Computed values

LAK ΔSCF on r2SCAN geometries gives an In atom (with a share of the trapped electrons; neighbours O at 2.11, 2.26, 2.28 and 2.52 Å; nearest metal Ga at 2.64 Å; 2.87 Å from the defect) at interstitial H (charge -1; as a hydroxyl; nearest metals Ga at 2.4 Å, Ga at 2.4 Å, In at 2.6 Å, In at 2.7 Å and In at 2.9 Å) in amorphous InGaZnO4 quenched at 3 K/ps (remark: not checked against measurements; a learned potential made the glass; metals trap two of the electrons, and in HSE06 such forms are almost never as stable as charge +1; without the cell's charged background, about 0.2 eV higher per unit of positive charge) an In 3d binding energy relative to the average for indium in the defect-free film of -0.33 eV.
scalar-relativistic MP2 predicts that a pair of neutral V and Ir atoms in vacuum (lowest state found, referenced to the free atoms) (remark: not checked against measurements) has an interaction energy at a separation of 0.35 Å of 6574.9 eV, an interaction energy at a separation of 0.4 Å of 4478.2 eV, an interaction energy at a separation of 0.45 Å of 3132.7 eV, an interaction energy at a separation of 0.5 Å of 2252.3 eV, an interaction energy at a separation of 0.6 Å of 1232.8 eV and an interaction energy at a separation of 0.7 Å of 685.7 eV.
transition-state theory on r2SCAN+rVV10 gives the reaction SnH4(g) → SnH3* + H* (dissociative adsorption; SnH3 goes to the Ge atom and H to the Si atom) at the two atoms of one dimer (bare Si and bare Ge) on clean Si(001)-(2×1) (2.36 nm² surface cell) (remark: this method missed its lab check on barriers; a barrierless path may exist) a log10 of the rate coefficient in s⁻¹ for crossing the barrier out of the adsorbed state at 400 °C of 11.7, a log10 of the rate coefficient in s⁻¹ for crossing the barrier out of the adsorbed state at 600 °C of 11.8, a log10 of the rate coefficient in s⁻¹ for crossing the barrier out of the adsorbed state at 800 °C of 11.9 and a log10 of the rate coefficient in s⁻¹ for crossing the barrier out of the adsorbed state at 1000 °C of 11.9.
r2SCAN+rVV10 gives AlN (wurtzite), Zn content 16.7% and Zr content 16.7% of cation sites ((0001) film, -3% biaxial strain, one Al32Zn8Zr8N48 SQS, single-domain) a clamped-ion e33 of -0.80 C m⁻², an ionic contribution to the piezoelectric coefficient e33 of 2.19 C m⁻² and a clamped-ion elastic constant C33 of 459 GPa.
PBEsol + Landauer transport gives the asymmetric 43.2° grain boundary (5 -8 4)/(-10 -2 1) (Σ35) in bcc W (remark: the same calculation in r2SCAN missed its lab check) a specific resistance of 1.36 fΩ m², an electron reflection coefficient R (mean), (5 -8 4) side incidence of 55.1 %, an electron reflection coefficient R (mean), (-10 -2 1) side incidence of 57.1 % and an area-normalised Landauer conductance, G/A of 0.4121 ×10¹⁵ S/m².
DFT-r2SCAN gives a Zn atom (bonded to 4 O; 2.91 Å from the defect) at an O vacancy holding one H (charge -1; as H on metal; the missing O was bonded to 1 Ga and 2 Zn; nearest metals Zn at 1.6 Å, Zn at 1.9 Å, Ga at 2.0 Å, Zn at 2.9 Å and Ga at 3.3 Å) in amorphous In-Ga-Zn oxide (In:Ga:Zn = 1:1:2) (remark: not checked against measurements; a learned potential made the glass; it may ionize in a larger cell; metals trap two of the electrons, and in HSE06 such forms are almost never as stable as charge +1; without the cell's charged background, about 0.2 eV higher per unit of positive charge; with the core hole its sign may differ) an initial-state contribution to the Zn 1s binding energy shift from the average over Zn atoms in the defect-free film of -0.22 eV and a change in the atom's initial-state Zn 1s binding energy on introducing the defect of -0.21 eV.
r2SCAN+rVV10 predicts that the reaction Be (adatom) + Ga (top layer) → Be (top layer) + Ga (adatom) (an adatom's exchange into the top layer) on clean GaN(11-20) (1.14 nm² cell) has a ZPVE correction to the activation barrier of -0.03 eV and a ΔE_ZPE of the reaction of 0.02 eV.
transition-state theory on HSE06-D3(BJ)//r2SCAN+rVV10 gives the reaction [C2H3O2]* + Mo(MeCp)(CO)2(NO) → [C2H3O2]Mo(MeCp)(CO)(NO)* + CO (Mo(MeCp)(CO)2(NO) = dicarbonyl(methylcyclopentadienyl)(nitrosyl)molybdenum) at a full inhibitor layer of acetic acid (bound by AcOH + NH2* → C2H3O2* + NH3; 4.3 per nm²) on amorphous Si3N4 with 4.3 NH2 and 4.3 NH per nm² (1.16 nm² cell, gas at 10 Pa) (remark: not checked against measurements; an unconfirmed saddle; its edge-sharing tetrahedra may be unusually reactive; one patch of a glass that a learned potential made; the slab has a lower form; with estimated vibrations) a base-10 logarithm of the per-site net rate in s⁻¹ at 150 °C, assuming no competing reactions of -16.3, a base-10 logarithm of the per-site net rate in s⁻¹ at 250 °C, assuming no competing reactions of -13.5 and a base-10 logarithm of the per-site net rate in s⁻¹ at 350 °C, assuming no competing reactions of -11.6.
r2SCAN+rVV10 predicts that hexane adsorbed on α-cristobalite SiO2(101) with 4.9 single silanols per nm² (non-dissociative adsorption, θ = 0.61 nm⁻²) has a deformation energy of the substrate of 0.02 eV, a molecular deformation energy on adsorption of 0.04 eV, an interaction energy of the deformed adsorbate and surface of -0.56 eV and a dispersion component of the adsorption energy from the nonlocal correlation functional of -0.37 eV.
ωB97M-V/SMD//B3LYP-D4 with 12 explicit outer waters predicts that the reaction [Mn(H2O)6]³⁺ + F⁻ ⇌ [MnF(H2O)5]²⁺ + H2O in aqueous solution (remark: this method missed its lab check; the method's mean absolute error on like measurements is 1.8 log units) has a log K for binding at 25 °C of 6.5 and a standard reaction Gibbs energy at 25 °C of -37.2 kJ/mol.
DFT-r2SCAN predicts that a Ga atom (neighbours O at 1.82, 1.84, 1.86 and 1.89 Å; nearest metal Ga at 2.84 Å; 2.54 Å from the defect) at interstitial H (charge 0; as H on metal; nearest metals Ga at 2.0 Å, Ga at 2.1 Å, Ga at 2.3 Å, Ga at 2.5 Å and Ga at 3.0 Å) in amorphous Ga-Zn oxide (Ga:Zn = 5:1) (remark: a learned potential made the glass; this method's Ga and In couplings were 30 to 70% too small in two measured radicals; the isotropic part lacks core polarization; this form is never the stable one in HSE06) has an isotropic hyperfine parameter for ⁶⁹Ga of -35.3 MHz, a ⁶⁹Ga principal HFCC (smallest in magnitude) of -34.3 MHz, an intermediate-magnitude principal value of the ⁶⁹Ga hyperfine tensor of -34.4 MHz and a largest-magnitude principal value of the ⁶⁹Ga hyperfine tensor of -37.3 MHz.
HSE06-D3(BJ)//r2SCAN+rVV10 with a CCSD(T) cluster correction gives the reaction Si2H6(g) → Si2H5* + H* (dissociative adsorption) at the two atoms of one dimer (bare Si and bare Si) on otherwise H-covered Si(001) with a (2×1) reconstruction (2.36 nm² surface cell) (remark: not checked against measurements) a precursor-state adsorption energy before reaction (negative = bound) of -0.45 eV and a reaction energy with the separated reactants as the zero of energy, to the product of -2.57 eV.
rev-vdW-DF2 gives the AcBbA BcCaB structure of bilayer α-In2Se3 with octahedral sides out and tetrahedral sides in (P_⊥ = 8 GPa, sites bottom → top, anions uppercase) (remark: not checked against measurements; a layer's own planes slip at some shifts, so it may keep its form only by symmetry; the stacking is a saddle in r2SCAN+rVV10 once the layers' own planes may shear; sensitive to the choice of valence shells) an interlayer distance between facing atomic planes of 2.354 angstrom.
rev-vdW-DF2 gives atomic F adsorbed on Mo/N-terminated β-Mo2N(001) (remark: this method missed its lab check) an energy of adsorption (negative = exothermic) of -5.33 eV and a ΔE_form (ref. HF(g) and H2(g)) of -1.44 eV.
rev-vdW-DF2 predicts that an adsorbed OH layer on Si-terminated h-MoSi2(10-11) (surface cell area 1.07 nm²) (remark: the surface itself rearranges; at best metastable in rev-vdW-DF2) has a φ (coverage 16.9 nm⁻²) of 3.55 eV and an average net Bader charge on each adsorbate at 16.9 nm^-2 of -0.81 e.
DFT-r2SCAN predicts that a Ga atom (bonded to 5 O; 3.70 Å from the defect) at interstitial H (charge -1; as H on metal; nearest metals Ga at 1.6 Å, Ga at 2.1 Å, Ga at 2.8 Å, Ga at 2.8 Å and Ga at 3.5 Å) in amorphous form of Ga2O3 (remark: such values missed their lab check; a learned potential made the glass; usually not the lowest form at this charge) has a ⁷¹Ga quadrupole coupling C_Q (eQV_zz/h) of -24.0 MHz and an asymmetry η_Q of the quadrupole coupling tensor of 0.16.